Computed values

Q: What does PBEsol give for Ge$_2$HfTa$_2$Zr (space group No. 107) (uniaxial strain ∥ [110]: +0.5%)?
A: The volume is 18.1 Å³/atom.

Q: What does r²SCAN give for 211 MAX phase AlCZr$_2$?
A: The volume is 17.4 Å³/atom.